Calculated properties

We ran r2SCANh on CuPN2 (R-3m) and found that its magnetic moment is 0.00 Bohr magnetons per atom.

When K2NaInP2 (Ibam) (species: H2O, start: crystal) is calculated with r2SCAN+rVV10, the energy liberated on incorporation of H2O is 1.74 eV per molecule and the relative mass taken up as H2O in the first step is 6.5 %.

When NaCr3O8 (C2/m) is calculated with PBEsol+DMFT at 600 K, paramagnetic, the maximum instantaneous local moment along a single axis (DMFT) is 3.00 μ_B, the maximum persistent local moment μ_loc (one Cartesian component, paramagnetic DMFT) is 2.8 μ_B and the PM-phase electronic gap within DMFT is 1.6 eV.

We ran HSE on RbBr2 (I4/mmm) and found that its theoretical minimum direct energy gap is 2.62 eV.

When HfPtAl (Pnma) is calculated with r²SCAN, the mass density is 12.76 g/cc, the E_hull (compound itself excluded from the hull) is 23 meV atom⁻¹, the cohesive energy is 6.31 eV/atom and the Fermi-level density of states is 0.45 per eV per atom.

When U2NiBe3 (P63/mmc) is calculated with r²SCAN (remark: the magnetic order is undecided), the magnetic moment is 0.00 Bohr magnetons per atom.

We ran r²SCAN on Li5CrMn3Sb4 (Cm) and found that its V/N is 20.8 Å³/atom.

When LaBiOSe2 (P4/nmm) is calculated with HSE, the theoretical minimum direct energy gap is 1.05 eV.

We ran r²SCAN on KNi2As2 (P-3m1) and found that its V/N is 20.2 Å³/atom.

We ran r²SCAN on BaMgSiO4 (P63) and found that its electronic dielectric permittivity εel (r2SCAN meta-GGA) is 2.79.

When nickel metaborate (NiB2O4) (C2/c) is calculated with HSE, the theoretical electronic band gap is 5.40 eV.

When PbHfF6 (P-6) is calculated with r2SCAN+rVV10, the V/N is 14.3 Å³/atom.